Simulation summary

r²SCAN-D4/SMD//B3LYP-D4 predicts that Ge-Si bond breaking by HF(aq) in SiGe modeled as a Ge(SiH3)(OH)F-SiH3 cluster (associative pathway, 3 additional explicit waters, etchant concentration 1 mol/L) (remark: this method missed its lab check; ωB97M-V's barriers for Ge and SiGe are far above those from measured etch rates) has a Gibbs energy barrier at 25 °C (largest rise from the reactants or any minimum reached first) of 151.7 kJ/mol and a log10 of the Eyring rate per bond in s⁻¹ (25 °C, 1 mol/L of etchant) of -13.8. ωB97M-V/SMD//B3LYP-D4 gives Sn–O bond cleavage in Sn(OH)3-OSn(OH)3 (a cluster model of SnO2) by OH⁻ in aqueous solution (explicit solvation by 3 extra waters, 1 molar etchant, hydrolytic mechanism) (remark: this method missed its lab check; the metal has fewer neighbors than in many solids, so may react far more easily than its film; the metal may hold too few waters; ωB97M-V's barriers on metals are below measured ones; forms with a further bridge, which can be much lower, were left out) a Gibbs energy barrier at 25 °C (largest rise from the reactants or any minimum reached first) of 45.2 kJ/mol. PBE0-D3(BJ)/SMD//B3LYP-D4 gives the water-mediated, AcOH-assisted scission of the Si–N bond in Si(NH2)3–N(SiH3)2 (silicon nitride cluster model) in aqueous solution (associative pathway, 3 additional explicit waters, etchant concentration 1 mol/L) (remark: this method missed its lab check; probably overstates the barrier, as another protonated group would leave first; ωB97M-V's Si-N barriers are far below those from measured etch rates) a Gibbs energy barrier at 25 °C (largest rise from the reactants or any minimum reached first, even off the path) of 60.9 kJ/mol and a log10 of the Eyring rate per bond in s⁻¹ (25 °C, 1 mol/L of etchant) of 2.1. DLPNO-CCSD(T)/CBS//B3LYP-D4 plus ωB97M-V/SMD solvation predicts that the aqueous-phase hydrolysis of the Si-O linkage by H3O⁺ in the Si(OSiH3)F2-OSiH3 cluster representing SiO2 (microsolvated with 1 extra H2O, 1 mol·L⁻¹ etchant, associative (via adduct)) (remark: this method missed its lab check; with so few waters the barrier may be far off) has a Gibbs energy barrier at 25 °C (largest rise from the reactants or any minimum reached first) of 111.1 kJ/mol and a log10 of the Eyring rate per bond in s⁻¹ (25 °C, 1 mol/L of etchant) of -6.7.